Crystal  Space group  Functional  Result  lab value
Ta3Be2Si  Cmcm  r2SCAN  density 11.97 g cm⁻³; energy relative to the most stable decomposition products -11 meV per atom; cohesion energy 6.53 eV per atom; Fermi-level density of states 0.32 per eV per atom  -
SnSbTeSeI  P321  r²SCAN+rVV10  density 5.64 g cm⁻³; energy relative to the most stable decomposition products 24 meV per atom; cohesion energy 2.91 eV per atom  -
SnSi₂₃O₄₈  C2  r2SCAN  density 2.76 g cm⁻³; cohesion energy 6.38 eV per atom  -
CuTiGe  Pnma  r2SCAN  density 7.09 g cm⁻³; cohesion energy 4.61 eV per atom; Fermi-level density of states 0.596 per eV per atom  -
LiAlC  F-43m  r²SCAN+rVV10  density 2.61 g cm⁻³; energy relative to the most stable decomposition products 28 meV per atom; cohesion energy 4.57 eV per atom  -
HgAgLaCaO₄  P2/m  r2SCAN  density 6.25 g cm⁻³; energy relative to the most stable decomposition products 18 meV per atom; cohesion energy 4.73 eV per atom  -
LiZn5Ni24O30  C2/m  r²SCAN+U  density 6.69 g cm⁻³; energy relative to the most stable decomposition products 26 meV per atom; Fermi-level density of states 0.16 per eV per atom  -
TaNaN₂  P-62m  r2SCAN  density 5.16 g cm⁻³; energy relative to the most stable decomposition products 106 meV per atom; cohesion energy 5.66 eV per atom  -
wurtzite InAs  -  r2SCAN  density 5.53 g cm⁻³; energy relative to the most stable decomposition products 8 meV per atom; cohesion energy 3.02 eV per atom  InAs (F-43m): density 5.66 g/cm³ (given as specific gravity), cohesive energy 130 kcal/mol
Ni₆ZrSc  P-6m2  r2SCAN  density 8.01 g cm⁻³; energy relative to the most stable decomposition products 31 meV per atom; cohesion energy 5.08 eV per atom; Fermi-level density of states 0.76 per eV per atom  -
Hf₂Sc₃CsN₆  P-3m1  r2SCAN  density 7.39 g cm⁻³; energy relative to the most stable decomposition products 25 meV per atom; cohesion energy 6.34 eV per atom  -
Pd5PbBi  I4/mmm  r2SCAN  density 12.62 g cm⁻³; energy relative to the most stable decomposition products 22 meV per atom; cohesion energy 3.93 eV per atom; Fermi-level density of states 0.38 per eV per atom  -
Pd₁₅Se₂  P-4m2  r²SCAN+rVV10  density 10.65 g cm⁻³; energy relative to the most stable decomposition products 48 meV per atom; cohesion energy 4.30 eV per atom; Fermi-level density of states 1.05 per eV per atom  -
Cr₁₂V₉Nb₁₆CsSi₆Sb₂  P-6m2  r2SCAN  density 6.97 g cm⁻³; energy relative to the most stable decomposition products 112 meV per atom; cohesion energy 5.04 eV per atom; Fermi-level density of states 0.52 per eV per atom  -
Tl4Ag3AuTi2Te8  P222  r²SCAN+rVV10  density 7.26 g cm⁻³; energy relative to the most stable decomposition products 20 meV per atom; cohesion energy 3.34 eV per atom  -
Ni₉Mg₂Nd  R-3m  r2SCAN  density 7.52 g cm⁻³; energy relative to the most stable decomposition products 2 meV per atom; Fermi-level density of states 0.67 per eV per atom  -
NbBr3  Pmmn  r²SCAN+rVV10  density 4.78 g cm⁻³; energy relative to the most stable decomposition products 59 meV per atom; cohesion energy 3.85 eV per atom  -
AlGa₄CoTi  P4/mmm  r2SCAN  density 6.56 g cm⁻³; energy relative to the most stable decomposition products 45 meV per atom; cohesion energy 3.82 eV per atom; Fermi-level density of states 0.35 per eV per atom  -
ReFeO₅  P4/n  r²SCAN+U  density 5.77 g cm⁻³; energy relative to the most stable decomposition products 71 meV per atom  -
Cu₈WTi₇P₁₂  Pm  r2SCAN  density 5.65 g cm⁻³; energy relative to the most stable decomposition products 54 meV per atom; cohesion energy 4.71 eV per atom; Fermi-level density of states 0.37 per eV per atom  -
In₁₃Ni₆Li  I-4m2  r2SCAN  density 8.01 g cm⁻³; energy relative to the most stable decomposition products 46 meV per atom; cohesion energy 3.20 eV per atom; Fermi-level density of states 0.37 per eV per atom  -
CeTe₂O₆  Pbcn  r2SCAN  density 5.98 g cm⁻³; energy relative to the most stable decomposition products 68 meV per atom; cohesion energy 4.72 eV per atom  -
Ga₄Zn₂Cu₆Hf  Immm  r2SCAN  density 9.10 g cm⁻³; energy relative to the most stable decomposition products 0 meV per atom; cohesion energy 3.60 eV per atom; Fermi-level density of states 0.27 per eV per atom  -
Zr₁₆Li₇N₂₄  Pmmm  r2SCAN  density 5.44 g cm⁻³; energy relative to the most stable decomposition products 36 meV per atom; cohesion energy 6.28 eV per atom; Fermi-level density of states 0.15 per eV per atom  -